HSE06+SOC gives an In0.9375Ga0.0625As0.75P0.25/In0.375Al0.625As0.9375P0.0625 heterostructure on InP(110) an electron barrier from the first layer into the second layer of 0.641 eV, a hole barrier from the first layer into the second layer of 0.321 eV, a calculated Eg(first layer) of 0.620 eV and a calculated Eg(second layer) of 1.581 eV.

r2SCAN with HSE06 band edges gives crystalline AgMo in contact with a-HfO2, interfacial oxygen 4.5 nm⁻² (remark: a learned potential made the glass; doubtful) a Schottky barrier height for holes of 3.357 eV.